At the HISS level, near-interface C interstitial in nitrided SiO2/4H-SiC on the polar faces (5.9 Å into the 4H-SiC from interface 1, the Si face, (0001), of 4H-SiC against nitrided SiO2, bonded to 1 C + 2 Si at charge +2, bonded to 1 C + 3 Si at charge -2) (remark: one site in one model; its rebonding leaves an atom further out short of a bond; the same calculation in HSE06 missed its lab check) shows an effective correlation energy U (charge 0) of 1.01 eV and an effective correlation energy U (charge -1) of 0.15 eV.